{"compound": "PdCu5", "space_group": "C2/m", "system": "(100) surface, 12.7 Å film", "method": "PBEsol", "work function [eV]": 4.93}
{"compound": "ordered HfS0.5Se0.5Te", "space_group": "Cm", "system": "two-dimensional crystal, layer count 1", "method": "PET-OMat-S (machine-learned potential)", "remark": "doubtful: it includes the strain energy of another functional's geometry", "formation energy [eV/atom]": -1.14}